* AlN2Ti [I4_1/amd], gallium in an interstitial position, chemically ordered alloy: PBEsol on r²SCAN geometries (remark: not checked against measurements; a lower, disordered structure isn't counted) Ga defect formation energy (reference: elemental bulk Ga) 10.68 eV
* single interstitial Al atom in a-Ru37Ta37N26, initial guess: largest voids, structure relaxed, mean across sites: DFT-r2SCAN (remark: not checked against measurements; a learned potential made the glass) solution energy with respect to elemental bulk Al 0.04 eV
* TaN [P-6m2], S trapped at a vacancy of N, S next to 6 Ta and 8 N, including the vacancy's formation, S taken from H2S with release of H2, removed N referred to the pure element: PBEsol on rescaled r²SCAN geometries (remark: not checked against measurements) solution energy without ZPE correction 2.98 eV, solution energy E_sol with r²SCAN ZPE 2.94 eV
* AlCTi2 [P6_3/mmc], bound P–vacancy pair, with the vacancy on the Al site,, P coordination: 6 Ti + 6 Al, incl. E_f of the Al vacancy, μ_P from P2(g), μ_Al from elemental Al: DFT-r2SCAN (remark: not checked against measurements) solution energy without ZPE correction -1.70 eV, dissolution energy including zero-point vibrational energy -1.69 eV
* NbAl3 (niobium trialuminide) [I4/mmm], potassium substitutional on niobium: optB86b-vdW on r²SCAN geometries (remark: not checked against measurements) K impurity formation energy, referenced to bulk K and bulk Nb 5.00 eV
* NiSi2 (nickel disilicide) [Fm-3m], chromium in an interstitial position: optB86b-vdW on r²SCAN geometries (remark: not checked against measurements) Cr defect formation energy (reference: elemental bulk Cr) -0.03 eV
* AlMo3 [Pm-3n], zirconium substitutional on aluminum: PBEsol on r²SCAN geometries (remark: not checked against measurements) Zr impurity formation energy, referenced to bulk Zr and bulk Al 1.97 eV
* TiSi (titanium monosilicide) [Pnma], antimony substitutional on silicon: RPBE on r²SCAN geometries (remark: not checked against measurements) Sb impurity formation energy, referenced to bulk Sb and bulk Si 1.95 eV
* single interstitial Al atom in a-Hf2Si2O5N2, charge q = +3, E_F − E_VBM = E_g/2, mean of the per-cell minimum-energy sites: HSE06 on r²SCAN geometries (remark: not checked against measurements; a learned potential made the glass) E_sol (ref. free Al atom) -5.67 eV
* single interstitial Sn atom in a-ZrO2, charge state 0, averaged over the lowest-energy site in each cell: DFT-r2SCAN (remark: not checked against measurements; a learned potential made the glass) solution energy with respect to elemental bulk Sn 2.63 eV, E_sol (ref. free Sn atom) -0.50 eV
* IrSi (iridium monosilicide) [Pnma], bound F–vacancy pair, with the vacancy on the Si site,, F coordinated by 4 Ir, vacancy formation energy included, F from HF releasing H2, removed Si referenced to elemental Si: RPBE on rescaled r²SCAN geometries (remark: not checked against measurements) solution energy without ZPE correction 4.75 eV, solution energy E_sol with r²SCAN ZPE 4.68 eV
* TiSi2 (titanium disilicide) [Cmcm], manganese in an interstitial position: DFT-r2SCAN (remark: not checked against measurements) Mn defect formation energy (reference: elemental bulk Mn) 0.99 eV